[PBE0-D3(BJ)/SMD//B3LYP-D4] wet-chemical oxidation of SiGe by aqueous peracetic acid as modeled at the Ge-H bond of the GeH(SiH3)(OH)-H cluster, 3 further explicit waters, etchant at 1 mol/L, one-step oxidation (remark: this method missed its lab check): Gibbs energy change ΔG for forming the prereaction complex from the separated reactants at 25 °C = 17.9 kJ mol⁻¹, Gibbs energy at 25 °C of the activated complex (forming Ge···O and H···O, breaking Ge···H and O···O) minus that of the isolated reactants = 92.4 kJ mol⁻¹, G(product complex) − G(separated reactants) at 25 °C = -361.6 kJ mol⁻¹
[ωB97M-V/C-PCM//B3LYP-D4] water attack on cluster-modeled SiGe (SiH2(GeH3)-GeH3) with Si-Ge bond rupture in aqueous solution, 3 further explicit waters, in pure water, associative path (remark: this method missed its lab check): Gibbs energy change ΔG for forming the prereaction complex from the separated reactants at 25 °C = 34.8 kJ mol⁻¹, Gibbs energy change from the separated reactants to the first intermediate (adduct) at 25 °C = 120.2 kJ mol⁻¹, Gibbs free energy of TS2 (Si–Ge bond cleavage) relative to the separated reactants at 25 °C = 130.0 kJ mol⁻¹, ΔG of the second intermediate vs. separated reactants (bond broken, new group bound to the center, 25 °C) = 114.6 kJ mol⁻¹, Gibbs free energy of TS3 (2 H transfers) relative to the separated reactants at 25 °C = 112.4 kJ mol⁻¹, G(product complex) − G(separated reactants) at 25 °C = -29.1 kJ mol⁻¹
[ωB97M-V/C-PCM//B3LYP-D4] the aqueous cleavage of the Si-N bond of Si(NH2)(OH)2-NH2 (a cluster model of silicon nitride) by HF2⁻, 3 further explicit waters, etchant at 1 mol/L, associative path (remark: this method missed its lab check): Gibbs energy change ΔG for forming the prereaction complex from the separated reactants at 25 °C = 11.7 kJ mol⁻¹, Gibbs free energy change at 25 °C from the separated reactants to transition state 1 (Si-F bond-forming step) = 52.4 kJ mol⁻¹, Gibbs energy change from the separated reactants to the first intermediate (adduct) at 25 °C = -20.6 kJ mol⁻¹, Gibbs free energy of the second intermediate (adduct) relative to the separated reactants at 25 °C = -23.3 kJ mol⁻¹, Gibbs free energy of TS2 (Si–N bond cleavage) relative to the separated reactants at 25 °C = -14.1 kJ mol⁻¹, G(product complex) − G(separated reactants) at 25 °C = -52.5 kJ mol⁻¹
[LC-ωPBE-D3(BJ)/SMD//B3LYP-D4] aqueous cleavage of the Si-F bond of SiF3-F by HO2⁻ (keeping its O-O bond), 3 further explicit waters, etchant at 1 mol/L, associative path (remark: this method missed its lab check): Gibbs energy change ΔG for forming the prereaction complex from the separated reactants at 25 °C = 19.6 kJ mol⁻¹, Gibbs energy change from the separated reactants to the first intermediate (adduct) at 25 °C = -84.4 kJ mol⁻¹, Gibbs free energy change ΔG on going from the separated reactants to the second TS (Si–O bond formation) at 25 °C = -64.0 kJ mol⁻¹, Gibbs free energy of the second intermediate (adduct) relative to the separated reactants at 25 °C = -84.6 kJ mol⁻¹, Gibbs free energy of TS3 (3 H transfers) relative to the separated reactants at 25 °C = -61.8 kJ mol⁻¹, relative Gibbs energy of intermediate 3 (adduct, 25 °C, separated reactants = 0) = -81.9 kJ mol⁻¹
[ωB97M-V/C-PCM//B3LYP-D4] Ge–F bond-breaking reaction of Ge(OH)3-F with water in the aqueous phase, 3 further explicit waters, in pure water, associative path (remark: this method missed its lab check): Gibbs energy change ΔG for forming the prereaction complex from the separated reactants at 25 °C = 9.3 kJ mol⁻¹, Gibbs free energy change at 25 °C from the separated reactants to transition state 1 (Ge-O bond-forming step) = 14.2 kJ mol⁻¹, Gibbs energy change from the separated reactants to the first intermediate (adduct) at 25 °C = -2.2 kJ mol⁻¹, Gibbs free energy of the second intermediate (adduct) relative to the separated reactants at 25 °C = 16.3 kJ mol⁻¹, relative Gibbs energy of TS3 (Ge-F scission, 25 °C, separated reactants = 0) = 39.6 kJ mol⁻¹, G(product complex) − G(separated reactants) at 25 °C = 22.9 kJ mol⁻¹
[r2SCAN-D4/SMD//B3LYP-D4] Zr(OH)3-NHZr(OH)3 + HCl reaction in water (Zr–N cleavage, cluster model of an oxidized Zr nitride surface), 3 further explicit waters, etchant at 1 mol/L, its parts already together, a path on which the metal first binds the new group (remark: this method missed its lab check; includes the metal's uptake of water; the metal may hold too few waters; forms with a further bridge, which can be much lower, were left out): Gibbs energy change ΔG for forming the prereaction complex from the separated reactants at 25 °C = -161.2 kJ mol⁻¹, Gibbs free energy change at 25 °C from the separated reactants to transition state 1 (Zr-Cl bond-forming step) = -134.5 kJ mol⁻¹, Gibbs free energy of the intermediate (bond intact, new non-water ligand on the metal) relative to the separated reactants at 25 °C = -171.1 kJ mol⁻¹, G(product complex) − G(separated reactants) at 25 °C = -221.3 kJ mol⁻¹
[LC-ωPBE-D3(BJ)/SMD//B3LYP-D4] Si–Si bond scission in SiH3-SiH3 (Si cluster model) by aqueous HF2⁻, 3 further explicit waters, etchant at 1 mol/L, associative path (remark: this method missed its lab check): Gibbs energy change ΔG for forming the prereaction complex from the separated reactants at 25 °C = 27.6 kJ mol⁻¹, ΔG(separated reactants → TS1) for Si-F formation with 2 H transfers at 25 °C = 72.2 kJ mol⁻¹, Gibbs energy change from the separated reactants to the first intermediate (adduct) at 25 °C = 68.2 kJ mol⁻¹, ΔG of the second intermediate vs. separated reactants (bond broken, new group bound to the center, 25 °C) = 113.1 kJ mol⁻¹, free-energy change for forming the third intermediate (cleaved bond, new group at the reaction centre) from the separated reactants at 25 °C = 109.5 kJ mol⁻¹, G(product complex) − G(separated reactants) at 25 °C = -63.1 kJ mol⁻¹
[ωB97M-V/C-PCM//B3LYP-D4] water-induced splitting of the Si–N linkage of Si(NHSiH3)3-NH2 (a molecular model of silicon nitride) in aqueous media, 3 further explicit waters, in pure water, associative path (remark: this method missed its lab check): Gibbs energy change ΔG for forming the prereaction complex from the separated reactants at 25 °C = 21.1 kJ mol⁻¹, Gibbs free energy change at 25 °C from the separated reactants to transition state 1 (Si-O bond-forming step) = 94.1 kJ mol⁻¹, Gibbs energy of the addition intermediate at 25 °C measured from the isolated reactants = 9.3 kJ mol⁻¹, G(product complex) − G(separated reactants) at 25 °C = -25.7 kJ mol⁻¹
[LC-ωPBE-D3(BJ)/SMD//B3LYP-D4] Ge–Cl bond-breaking reaction of Ge(OH)3-Cl with water in the aqueous phase, 3 further explicit waters, in pure water, associative path (remark: this method missed its lab check): Gibbs energy change ΔG for forming the prereaction complex from the separated reactants at 25 °C = 14.2 kJ mol⁻¹, Gibbs free energy change at 25 °C from the separated reactants to transition state 1 (Ge-O bond-forming step) = 27.8 kJ mol⁻¹, Gibbs energy change from the separated reactants to the first intermediate (adduct) at 25 °C = 10.2 kJ mol⁻¹, Gibbs free energy of the second intermediate (adduct) relative to the separated reactants at 25 °C = 26.8 kJ mol⁻¹, relative Gibbs energy of TS3 (Ge-Cl scission, 25 °C, separated reactants = 0) = 32.6 kJ mol⁻¹, G(product complex) − G(separated reactants) at 25 °C = 13.1 kJ mol⁻¹
[LC-ωPBE-D3(BJ)/SMD//B3LYP-D4] water attack on cluster-modeled TiO2 (Ti(OH)3-OTi(OH)3) with Ti-O bond rupture in aqueous solution, 3 further explicit waters, in pure water, hydrolysis (remark: this method missed its lab check; includes the metal's uptake of water; the metal may hold too few waters; forms with a further bridge, which can be much lower, were left out): Gibbs energy change ΔG for forming the prereaction complex from the separated reactants at 25 °C = 5.9 kJ mol⁻¹, ΔG_TS relative to the free reactants for Ti–O bond scission at 25 °C = 46.4 kJ mol⁻¹, G(product complex) − G(separated reactants) at 25 °C = 33.3 kJ mol⁻¹
[LC-ωPBE-D3(BJ)/SMD//B3LYP-D4] the aqueous cleavage of the Si-Si bond of SiH(OSiH3)(SiH3)-SiH3 (a cluster model of silicon's native oxide) by HF2⁻, 3 further explicit waters, etchant at 1 mol/L, associative path (remark: this method missed its lab check): Gibbs energy change ΔG for forming the prereaction complex from the separated reactants at 25 °C = 36.0 kJ mol⁻¹, Gibbs energy change from the separated reactants to the first intermediate (adduct) at 25 °C = 39.5 kJ mol⁻¹, Gibbs free energy of TS2 (Si–Si bond cleavage) relative to the separated reactants at 25 °C = 88.6 kJ mol⁻¹, ΔG of the second intermediate vs. separated reactants (bond broken, new group bound to the center, 25 °C) = 86.2 kJ mol⁻¹, Gibbs free energy of TS3 (2 H transfers) relative to the separated reactants at 25 °C = 88.8 kJ mol⁻¹, G(product complex) − G(separated reactants) at 25 °C = -80.5 kJ mol⁻¹
[ωB97M-V/SMD//B3LYP-D4] aqueous-phase Si–N bond cleavage by H2O, aided by F⁻, in the SiN_x model cluster Si(OH)3-NH2, 3 further explicit waters, etchant at 1 mol/L, associative path (remark: this method missed its lab check): Gibbs energy change ΔG for forming the prereaction complex from the separated reactants at 25 °C = 12.2 kJ mol⁻¹, Gibbs free energy change at 25 °C from the separated reactants to transition state 1 (Si-O bond-forming step) = 54.7 kJ mol⁻¹, Gibbs energy of the addition intermediate at 25 °C measured from the isolated reactants = 51.0 kJ mol⁻¹, relative Gibbs energy of TS2 (Si-N cleavage and H transfer, 25 °C, separated reactants = 0) = 58.3 kJ mol⁻¹, G(product complex) − G(separated reactants) at 25 °C = -34.8 kJ mol⁻¹
[LC-ωPBE-D3(BJ)/SMD//B3LYP-D4] aqueous cleavage of the Si-Si bond of SiH(OH)-SiH2 in the ring SiH(OH)(SiH2)3 (a cluster model of amorphous silicon) by OH⁻, 3 further explicit waters, etchant at 1 mol/L, associative path (remark: this method missed its lab check): Gibbs energy change ΔG for forming the prereaction complex from the separated reactants at 25 °C = -13.4 kJ mol⁻¹, Gibbs free energy change at 25 °C from the separated reactants to transition state 1 (Si-O bond-forming step) = 37.6 kJ mol⁻¹, Gibbs energy change from the separated reactants to the first intermediate (adduct) at 25 °C = 0.5 kJ mol⁻¹, Gibbs free energy of TS2 (Si–Si bond cleavage) relative to the separated reactants at 25 °C = 10.5 kJ mol⁻¹, ΔG of the second intermediate vs. separated reactants (bond broken, new group bound to the center, 25 °C) = -45.0 kJ mol⁻¹, Gibbs free energy of TS3 (2 H transfers) relative to the separated reactants at 25 °C = -31.6 kJ mol⁻¹
[LC-ωPBE-D3(BJ)/SMD//B3LYP-D4] cleavage of the Ge-H bond in GeH2(GeH3)-H (Ge cluster model) by aqueous HF2⁻, 3 further explicit waters, etchant at 1 mol/L, direct path with no adduct (remark: this method missed its lab check): Gibbs energy change ΔG for forming the prereaction complex from the separated reactants at 25 °C = 29.4 kJ mol⁻¹, transition-state Gibbs energy with respect to the separated reactants at 25 °C (Ge-F bond forming, Ge-H bond breaking, hydrogen transfer) = 138.5 kJ mol⁻¹, G(product complex) − G(separated reactants) at 25 °C = 29.0 kJ mol⁻¹
[PBE0-D3(BJ)/SMD//B3LYP-D4] the aqueous cleavage of the Ti-O bond of Ti(OH)3-OSi(OH)3 (a cluster model of a silicate of Ti) by HF2⁻, 3 further explicit waters, etchant at 1 mol/L, a path on which the metal first binds the new group (remark: this method missed its lab check; includes the metal's uptake of water; the metal may hold too few waters; forms with a further bridge, which can be much lower, were left out): Gibbs energy change ΔG for forming the prereaction complex from the separated reactants at 25 °C = -14.7 kJ mol⁻¹, Gibbs free energy change at 25 °C from the separated reactants to transition state 1 (Ti-F bond-forming step) = 6.3 kJ mol⁻¹, G(first intermediate) − G(separated reactants) at 25 °C (intermediate with the bond intact and a new non-water group on the metal) = -29.7 kJ mol⁻¹, Gibbs free energy change ΔG on going from the separated reactants to the second TS (Ti–F bond formation) at 25 °C = -8.5 kJ mol⁻¹, second-intermediate free energy referenced to the free reactants (bond not yet broken, entering group other than water bonded to the metal, 25 °C) = -50.3 kJ mol⁻¹, Gibbs free energy of TS3 (2 H transfers) relative to the separated reactants at 25 °C = -5.1 kJ mol⁻¹
[ωB97M-V/C-PCM//B3LYP-D4] water attack on cluster-modeled GaN (GaCl2(H2O)-NH2) with Ga-N bond rupture in aqueous solution, 3 further explicit waters, in pure water, hydrolysis (remark: this method missed its lab check; includes the metal's uptake of water; the metal may hold too few waters): Gibbs energy change ΔG for forming the prereaction complex from the separated reactants at 25 °C = 15.5 kJ mol⁻¹, ΔG_TS relative to the free reactants for Ga–N bond scission at 25 °C = 44.1 kJ mol⁻¹, G(product complex) − G(separated reactants) at 25 °C = 4.2 kJ mol⁻¹
[ωB97M-V/SMD//B3LYP-D4] aqueous-phase scission of the silicon–oxygen bond in Si(OSiH3)(OH)2-OSiH3 (a molecular model for SiO2) by HF, 2 further explicit waters, etchant at 1 mol/L, associative path (remark: this method missed its lab check): Gibbs energy change ΔG for forming the prereaction complex from the separated reactants at 25 °C = 24.6 kJ mol⁻¹, ΔG(separated reactants → TS1) for Si-F formation with 2 H transfers at 25 °C = 65.0 kJ mol⁻¹, Gibbs energy change from the separated reactants to the first intermediate (adduct) at 25 °C = 49.3 kJ mol⁻¹, Gibbs free energy of the second intermediate (adduct) relative to the separated reactants at 25 °C = 41.6 kJ mol⁻¹, relative Gibbs energy of TS3 (Si-O scission, 25 °C, separated reactants = 0) = 43.3 kJ mol⁻¹, G(product complex) − G(separated reactants) at 25 °C = 14.5 kJ mol⁻¹
[r2SCAN-D4/SMD//B3LYP-D4] splitting of the Ge-H bond of the SiGe model compound GeH(SiH3)(OH)-H by the F⁻ anion in water, 3 further explicit waters, etchant at 1 mol/L, associative path (remark: this method missed its lab check): Gibbs energy change ΔG for forming the prereaction complex from the separated reactants at 25 °C = 20.0 kJ mol⁻¹, Gibbs energy change from the separated reactants to the first intermediate (adduct) at 25 °C = 40.0 kJ mol⁻¹, ΔG of the second intermediate vs. separated reactants (bond broken, new group bound to the center, 25 °C) = 127.5 kJ mol⁻¹, free energy of the H-transfer transition state TS3 relative to the isolated reactants at 25 °C = 121.7 kJ mol⁻¹, G(product complex) − G(separated reactants) at 25 °C = 20.5 kJ mol⁻¹
[LC-ωPBE-D3(BJ)/SMD//B3LYP-D4] rupture of the Ge–N bond of Ge(OH)3-NHGe(OH)3 (a molecular model of the oxidised surface of germanium nitride) by the HF2⁻ anion in water, 3 further explicit waters, etchant at 1 mol/L, associative path (remark: this method missed its lab check): Gibbs energy change ΔG for forming the prereaction complex from the separated reactants at 25 °C = 23.1 kJ mol⁻¹, Gibbs energy change from the separated reactants to the first intermediate (adduct) at 25 °C = 7.4 kJ mol⁻¹, ΔG(separated reactants → TS2) at 25 °C (H transfer) = 28.1 kJ mol⁻¹, Gibbs free energy of the second intermediate (adduct) relative to the separated reactants at 25 °C = -12.4 kJ mol⁻¹, relative Gibbs energy of TS3 (Ge-N scission, 25 °C, separated reactants = 0) = 18.3 kJ mol⁻¹, G(product complex) − G(separated reactants) at 25 °C = -4.5 kJ mol⁻¹
[DLPNO-CCSD(T)/CBS//B3LYP-D4 plus ωB97M-V/SMD solvation] the aqueous oxidation of the Si-Si bond of SiH2(SiH3)-SiH3 (a cluster model of silicon) by HO2⁻, 3 further explicit waters, etchant at 1 mol/L, multistep oxidation (remark: this method missed its lab check): Gibbs energy change ΔG for forming the prereaction complex from the separated reactants at 25 °C = 30.3 kJ mol⁻¹, Gibbs free energy change at 25 °C from the separated reactants to transition state 1 (Si-O bond-forming step) = 32.4 kJ mol⁻¹, G(intermediate) − G(separated reactants) with the bond still intact at 25 °C = 22.7 kJ mol⁻¹, free energy of the second transition state (formation of the Si-O bond with cleavage of the Si-Si and O-O bonds) with respect to the isolated reactants at 25 °C = 41.6 kJ mol⁻¹, G(product complex) − G(separated reactants) at 25 °C = -500.1 kJ mol⁻¹
[ωB97M-V/C-PCM//B3LYP-D4] the aqueous cleavage of the Si-C bond of Si(OH)3-C≡CH (a cluster model of a low-k film, as made or after a plasma) by water, 3 further explicit waters, in pure water, associative path (remark: this method missed its lab check): Gibbs energy change ΔG for forming the prereaction complex from the separated reactants at 25 °C = 8.7 kJ mol⁻¹, ΔG(separated reactants → TS1) for Si-O formation with 2 H transfers at 25 °C = 96.6 kJ mol⁻¹, Gibbs energy of the addition intermediate at 25 °C measured from the isolated reactants = 85.6 kJ mol⁻¹, ΔG(TS2) vs. separated reactants (Si–C scission, 2 H transfers, 25 °C) = 115.9 kJ mol⁻¹, G(product complex) − G(separated reactants) at 25 °C = -49.3 kJ mol⁻¹
[r2SCAN-D4/SMD//B3LYP-D4] reaction of H2O2 with Al(OH)2(H2O)–OAl(OH)2(H2O) (model compound for Al2O3) in water that cleaves the Al–O linkage but not the reagent's O–O bond, 3 further explicit waters, etchant at 1 mol/L, a path on which the metal first binds the new group (remark: this method missed its lab check; includes the metal's uptake of water; the metal may hold too few waters; forms with a further bridge, which can be much lower, were left out): Gibbs energy change ΔG for forming the prereaction complex from the separated reactants at 25 °C = -19.0 kJ mol⁻¹, Gibbs free energy change at 25 °C from the separated reactants to transition state 1 (Al-O bond-forming step) = -8.1 kJ mol⁻¹, G(first intermediate) − G(separated reactants) at 25 °C (intermediate with the bond intact and a new non-water group on the metal) = -16.4 kJ mol⁻¹, ΔG(separated reactants → TS2) at 25 °C (H transfer) = 0.8 kJ mol⁻¹, second-intermediate free energy referenced to the free reactants (bond not yet broken, entering group other than water bonded to the metal, 25 °C) = -5.8 kJ mol⁻¹, relative Gibbs energy of TS3 (Al-O scission, 25 °C, separated reactants = 0) = 29.6 kJ mol⁻¹
[LC-ωPBE-D3(BJ)/SMD//B3LYP-D4] aqueous cleavage of the Si-N bond of Si(NH2)2(OH)-NHSiH3 (a cluster model of silicon nitride) by water (helped by acetic acid), 3 further explicit waters, etchant at 1 mol/L, associative path (remark: this method missed its lab check): Gibbs energy change ΔG for forming the prereaction complex from the separated reactants at 25 °C = 1.1 kJ mol⁻¹, Gibbs free energy change at 25 °C from the separated reactants to transition state 1 (Si-O bond-forming step) = 16.9 kJ mol⁻¹, Gibbs energy change from the separated reactants to the first intermediate (adduct) at 25 °C = 4.0 kJ mol⁻¹, Gibbs free energy of the second intermediate (adduct) relative to the separated reactants at 25 °C = -5.7 kJ mol⁻¹, Gibbs free energy of TS3 (2 H transfers) relative to the separated reactants at 25 °C = -2.7 kJ mol⁻¹, relative Gibbs energy of intermediate 3 (adduct, 25 °C, separated reactants = 0) = -45.4 kJ mol⁻¹
[PBE0-D3(BJ)/SMD//B3LYP-D4] the aqueous cleavage of the Si-C bond of Si(CH3)2(OH)-CH3 (a cluster model of a low-k organosilicate) by OH⁻, 3 further explicit waters, etchant at 1 mol/L, direct path with no adduct (remark: this method missed its lab check): Gibbs energy change ΔG for forming the prereaction complex from the separated reactants at 25 °C = 4.9 kJ mol⁻¹, Gibbs energy of the transition state relative to the separated reactants (Si-O forms, Si-C breaks and H transfer, 25 °C) = 155.4 kJ/mol, G(product complex) − G(separated reactants) at 25 °C = -84.3 kJ mol⁻¹
[PBE0-D3(BJ)/SMD//B3LYP-D4] aqueous oxidation of the Si-H bond of Si(OH)-H on an edge of a ten-atom cage cut from silicon and capped with H, as on a (100) face (a cluster model of silicon) by HO2⁻, 3 further explicit waters, etchant at 1 mol/L, multistep oxidation (remark: this method missed its lab check): Gibbs energy change ΔG for forming the prereaction complex from the separated reactants at 25 °C = -16.9 kJ mol⁻¹, Gibbs free energy change at 25 °C from the separated reactants to transition state 1 (Si-O bond-forming step) = 29.1 kJ mol⁻¹, Gibbs energy of the addition intermediate at 25 °C measured from the isolated reactants = 5.3 kJ mol⁻¹, G(TS2) − G(separated reactants) for H–O bond making, Si–H and O–O bond breaking and H transfer at 25 °C = 34.7 kJ mol⁻¹, G(product complex) − G(separated reactants) at 25 °C = -448.4 kJ mol⁻¹
[ωB97M-V/C-PCM//B3LYP-D4] splitting of the silicon model compound SiH2(OH)-Si(OH)3 at the Si-Si bond by the OH⁻ anion in water, 3 further explicit waters, etchant at 1 mol/L, associative path (remark: this method missed its lab check): Gibbs energy change ΔG for forming the prereaction complex from the separated reactants at 25 °C = -22.9 kJ mol⁻¹, ΔG(separated reactants → TS1) for Si-O formation with 2 H transfers at 25 °C = 9.4 kJ mol⁻¹, Gibbs energy change from the separated reactants to the first intermediate (adduct) at 25 °C = -5.8 kJ mol⁻¹, Gibbs free energy of TS2 (Si–Si bond cleavage) relative to the separated reactants at 25 °C = 23.4 kJ mol⁻¹, ΔG of the second intermediate vs. separated reactants (bond broken, new group bound to the center, 25 °C) = -8.3 kJ mol⁻¹, free energy of the H-transfer transition state TS3 relative to the isolated reactants at 25 °C = -5.0 kJ mol⁻¹
[ωB97M-V/SMD//B3LYP-D4] the aqueous cleavage of the Si-H bond of Si(SiH3)(OH)2-H (a cluster model of silicon) by OH⁻, 3 further explicit waters, etchant at 1 mol/L, associative path (remark: this method missed its lab check): Gibbs energy change ΔG for forming the prereaction complex from the separated reactants at 25 °C = -10.0 kJ mol⁻¹, Gibbs free energy change at 25 °C from the separated reactants to transition state 1 (Si-O bond-forming step) = 32.3 kJ mol⁻¹, Gibbs energy change from the separated reactants to the first intermediate (adduct) at 25 °C = 9.7 kJ mol⁻¹, Gibbs free energy of TS2 (Si–H bond cleavage) relative to the separated reactants at 25 °C = 29.4 kJ mol⁻¹, ΔG of the second intermediate vs. separated reactants (bond broken, new group bound to the center, 25 °C) = 4.0 kJ mol⁻¹, free energy of the H-transfer transition state TS3 relative to the isolated reactants at 25 °C = 8.8 kJ mol⁻¹
[PBE0-D3(BJ)/SMD//B3LYP-D4] aqueous-phase scission of the indium–oxygen bond in InF2(H2O)-OIn(OH)2(H2O) (a molecular model for In2O3) by HCl, 3 further explicit waters, etchant at 1 mol/L, its parts already together, a path on which the metal first binds the new group (remark: this method missed its lab check; includes the metal's uptake of water; the metal may hold too few waters; forms with a further bridge, which can be much lower, were left out): Gibbs energy change ΔG for forming the prereaction complex from the separated reactants at 25 °C = -96.2 kJ mol⁻¹, Gibbs free energy change at 25 °C from the separated reactants to transition state 1 (In-Cl bond-forming step) = -53.5 kJ mol⁻¹, Gibbs free energy of the intermediate (bond intact, new non-water ligand on the metal) relative to the separated reactants at 25 °C = -105.9 kJ mol⁻¹, Gibbs free energy of TS2 (In–O bond cleavage) relative to the separated reactants at 25 °C = -62.7 kJ mol⁻¹, G(product complex) − G(separated reactants) at 25 °C = -81.3 kJ mol⁻¹
[LC-ωPBE-D3(BJ)/SMD//B3LYP-D4] aqueous cleavage of the Si-O bond of Si(CH3)(OH)2-OSiH3 (a cluster model of a low-k organosilicate) by water (helped by F⁻), 3 further explicit waters, etchant at 1 mol/L, associative path (remark: this method missed its lab check): Gibbs energy change ΔG for forming the prereaction complex from the separated reactants at 25 °C = 14.6 kJ mol⁻¹, Gibbs free energy change at 25 °C from the separated reactants to transition state 1 (Si-O bond-forming step) = 80.1 kJ mol⁻¹, Gibbs energy of the addition intermediate at 25 °C measured from the isolated reactants = 76.0 kJ mol⁻¹, relative Gibbs energy of TS2 (Si-O cleavage and H transfer, 25 °C, separated reactants = 0) = 106.3 kJ mol⁻¹, G(product complex) − G(separated reactants) at 25 °C = 24.4 kJ mol⁻¹
[ωB97M-V/SMD//B3LYP-D4] Si–Si bond breaking by HCl attack on Si(SiH3)(OH)2-SiH3 in water (cluster model for Si), 3 further explicit waters, etchant at 1 mol/L, its parts already together, direct path with no adduct (remark: this method missed its lab check): Gibbs energy change ΔG for forming the prereaction complex from the separated reactants at 25 °C = 9.1 kJ mol⁻¹, Gibbs energy of activation Δ‡G at 25 °C referenced to the separated reactants (Si–Cl bond making, Si–Si bond breaking, 3 hydrogen transfers) = 106.4 kJ mol⁻¹, G(product complex) − G(separated reactants) at 25 °C = -78.8 kJ mol⁻¹
[PBE0-D3(BJ)/SMD//B3LYP-D4] aqueous Si–Ge scission in a Si(GeH3)(OH)2-GeH3 cluster used to model SiGe (H2O as the attacking species, F⁻ as the assisting anion), 3 further explicit waters, etchant at 1 mol/L, direct path with no adduct (remark: this method missed its lab check): Gibbs energy change ΔG for forming the prereaction complex from the separated reactants at 25 °C = 8.7 kJ mol⁻¹, Gibbs free energy ΔG of transition state 1 (where Si–O forms, Si–Ge breaks and H is transferred) relative to the reactants at infinite separation at 25 °C = 62.4 kJ mol⁻¹, ΔG(INT) relative to isolated reactants (bond cleaved, new group on central atom, T = 25 °C) = 25.0 kJ mol⁻¹, ΔG(separated reactants → TS2) at 25 °C (H transfer) = 25.8 kJ mol⁻¹, G(product complex) − G(separated reactants) at 25 °C = -73.1 kJ mol⁻¹
[PBE0-D3(BJ)/SMD//B3LYP-D4] the aqueous oxidation of the Si-H bond of Si(SiH3)F2-H (a cluster model of silicon) by HO2⁻, 3 further explicit waters, etchant at 1 mol/L, multistep oxidation (remark: this method missed its lab check): Gibbs energy change ΔG for forming the prereaction complex from the separated reactants at 25 °C = 23.7 kJ mol⁻¹, Gibbs energy of the addition intermediate at 25 °C measured from the isolated reactants = -46.6 kJ mol⁻¹, G(TS2) − G(separated reactants) for H–O bond making, Si–H and O–O bond breaking and H transfer at 25 °C = 4.4 kJ mol⁻¹, G(product complex) − G(separated reactants) at 25 °C = -489.3 kJ mol⁻¹